HSE06 run on CsAsS2 [Cm] finished: calculated E_gap = 1.40 eV
PBEsol run on CsN3 [P4/mmm] finished: calculated E_gap = 3.83 eV
PET-MAD-S 1.6 (machine-learned potential) run on Cu4Zr2Se3S3 [Cm], -1.5% biaxial strain parallel to (001) (remark: without LO-TO splitting) finished: highest-frequency Γ mode without LO–TO splitting = 361 cm^-1
r²SCAN run on In2GaAsPSb [P1] finished: lattice parameter along the a axis = 4.259 Å, unit-cell edge length b = 6.045 Å, c lattice constant = 7.381 Å, mass per unit volume = 5.302 g/cm³, average nearest-neighbor distance ⟨dNN⟩ = 2.507 Å, avg. distance from As to its 4 NNs = 2.585 Å
r2SCAN+D3(BJ) run on MgZn2Ga2O6 [R3m] (remark: doubtful: it includes the strain energy of another functional's geometry) finished: formation enthalpy = -2.05 eV/atom
r²SCAN run on Ba2Pd [I4/mmm], in the Sr2Pd lattice finished: average DOS within approximately ±0.2 eV of the Fermi level = 0.822 states/eV per atom, average vF = 3.443 10⁵ m/s
r2SCAN+D3(BJ) run on dehydroxylated pyrophyllite (Al2Si4O11), +1.5% biaxial strain parallel to (001) finished: maximum distance from O to its first-shell neighbors = 1.956 Å, out-of-plane strain ε⊥ for the (001) orientation = -0.209 %
SOGGA run on Ag2CdSiSe3Te [Cm] finished: Hill shear modulus = 14.40 GPa, E_Hill = 39.41 GPa, Poisson's ratio (Hill) = 0.368, isotropic aggregate VP = 3.456 km/s, transverse elastic wave velocity in the polycrystal = 1.579 km/s
PET-OMat-S (machine-learned potential) run on PtCuZn4 [C2/m] finished: Hill shear modulus = 26.87 GPa, E_Hill = 74.81 GPa, Poisson's ratio (Hill) = 0.392, isotropic aggregate VP = 3.858 km/s, transverse elastic wave velocity in the polycrystal = 1.625 km/s, θD^el = 226.2 K
Stillinger-Weber (force field) run on Hg2Zn3S2Te3 [R3m], +1% biaxial strain in the (10-10) plane (remark: without LO-TO splitting) finished: highest-frequency Γ mode without LO–TO splitting = 400 cm^-1
r²SCAN run on YCu3Ga2 [Cmmm], in the YCu3Al2 lattice finished: electron-phonon interaction constant lambda = 0.360, mean free path of electrons at 300 K = 9.968 nm
LDA run on ordered PdIn0.5Al0.5 [P4/mmm] finished: formation enthalpy = -0.74 eV/atom